Simulation summary

Ti3WAlCo (Amm2) by r2SCAN => enthalpy of formation -0.25 eV atom⁻¹